Computed values

[DFT-LDA] tetragonal Sc2YN3 [I4/mmm], (001)-plane biaxial strain: -0.8%: near-Fermi-level density of states (DOS, window half-width ≈ 0.2 eV) = 0.030 states/eV per atom
[GFN1-xTB (tight binding)] hexagonal MoPtS4 [P-6m2], under uniaxial strain of +1.6% in the [11-20] direction, other dimensions fixed (remark: doubtful: this method may have relaxed the cell to another structure than the given one): near-Fermi-level density of states (DOS, window half-width ≈ 0.2 eV) = 0.778 states/eV per atom, strain energy E_s = -26.82 meV per atom, σ_uniaxial (tensile > 0) = 2.418 GPa
[GGA-PBE] R8 Ge [R-3], +1.6% biaxial strain in the (0001) plane (remark: doubtful: the average over energy may be far from the value at the Fermi level itself, and can even change the other way): near-Fermi-level density of states (DOS, window half-width ≈ 0.2 eV) = 0.143 states/eV per atom
[rev-vdW-DF2] tetragonal Fe3CoTe4 [P-4m2], biaxially strained by +3% in the (001) plane, cell otherwise fixed: near-Fermi-level density of states (DOS, window half-width ≈ 0.2 eV) = 0.766 states/eV per atom, spin polarisation of the electronic states near the Fermi level = 12.91 %, maximum local spin moment = 2.175 μ_B, strain energy E_s = 13.51 meV per atom, average in-plane stress (σ_xx + σ_yy)/2 (tensile > 0) = 3.219 GPa